1. Cu₄Zn₂Sn₂SeS₇ (Pm): DFT-r2SCAN formation enthalpy -0.57 eV/atom
2. Mg₂HfO₄ (Imma): DFT-PBEsol formation enthalpy -3.04 eV/atom
3. CoGe (Pnma): DFT-r2SCAN formation enthalpy -0.06 eV/atom
4. Zr₂S (P3̄m1): SCAN (remark: doubtful: it includes the strain energy of another functional's geometry) formation enthalpy -1.25 eV/atom
5. InGa₃PSb₃ (P3m1): DFT-r2SCAN formation enthalpy -0.20 eV/atom
6. CuAg₂In (I4/mmm): DFT-HSE06 formation enthalpy -0.03 eV/atom
7. CsRbAg₂BrCl₃ (Cm): r²SCAN+rVV10 (remark: doubtful: it includes the strain energy of another functional's geometry) formation enthalpy -1.43 eV/atom
8. Hf5Ta (P-62m): DFT-r2SCAN formation enthalpy 0.09 eV/atom
9. MgHgZn₂S₄ (I4̄2m): DFT-r2SCAN formation enthalpy -0.96 eV/atom
10. HfZrCdAg (P4mm): PET-MAD-S 1.6 (machine-learned potential) (remark: doubtful: it relaxed to a cell whose proportions differ from the given one's by over 8%) formation enthalpy -0.10 eV/atom
11. InGaAlAs₃ (Cc): r²SCAN+D4 (remark: doubtful: it includes the strain energy of another functional's geometry) formation enthalpy -0.47 eV/atom
12. Mg₂PbSnS₄ (P2/m): MACE-MPA-0 (machine-learned potential) formation enthalpy -0.89 eV/atom
13. Ta₃Ga₂B₂ (Immm): DFT-HSE06 formation enthalpy -0.28 eV/atom
14. Cs₂TeS₂ (Cmc2₁): DFT-r2SCAN formation enthalpy -1.03 eV/atom
15. Bi2Sb2SeSTe4 (P2/m): rVV10 formation enthalpy -0.25 eV/atom
16. Sr2Au3Si (Pmm2): vdW-DF-cx (remark: doubtful: it includes the strain energy of another functional's geometry) formation enthalpy -0.67 eV/atom
17. MoAgNi₂ (I4/mmm): TM formation enthalpy 0.28 eV/atom
18. MgB₂C₂ (Pnnm): DFT-HSE06 (remark: doubtful: it includes the strain energy of another functional's geometry) formation enthalpy -0.20 eV/atom
19. Nb₃Mo₃N₄ (P4mm): vdW-DF-cx (remark: doubtful: it includes the strain energy of another functional's geometry) formation enthalpy -1.07 eV/atom
20. Zr2RuPd (Fm-3m): MS2 formation enthalpy -0.61 eV/atom
21. Ag3Te2 (P4mm): optB88-vdW formation enthalpy -0.04 eV/atom
22. Mo₂PtRh (P4/mmm): DFT (LDA) formation enthalpy -0.29 eV/atom
23. GeSi₅C₆ (P3m1): r²SCAN+D3(BJ) formation enthalpy -0.26 eV/atom
24. NaAlSe₂ (P3̄m1): PET-OMat-S (machine-learned potential) formation enthalpy -0.99 eV/atom
25. ordered SnS₁.₇₅Te₀.₂₅ (Pm): DFT-r2SCAN (remark: doubtful: it includes the strain energy of another functional's geometry) formation enthalpy -0.44 eV/atom
26. Cd6ZnSe7 (R3m): AM05 (remark: doubtful: it includes the strain energy of another functional's geometry) formation enthalpy -0.58 eV/atom
27. Mg₃CuAl₃Ge₂ (P6̄2m): PET-MAD-S 1.6 (machine-learned potential) formation enthalpy -0.18 eV/atom
28. BaAu₃Ga (I4mm): DFT-HSE06 (remark: doubtful: it includes the strain energy of another functional's geometry) formation enthalpy -0.55 eV/atom
29. CaPt₃Si (I4mm): DFT-HSE06 formation enthalpy -1.05 eV/atom
30. Ta₃MoSnP₃ (Amm2): PET-OMAD-S (machine-learned potential) formation enthalpy -0.60 eV/atom
31. CsNCO (R3m): DFT-PBEsol formation enthalpy -1.02 eV/atom
32. GaB₂N₂Sb (P3m1): DFT-HSE06 (remark: doubtful: it includes the strain energy of another functional's geometry) formation enthalpy 0.18 eV/atom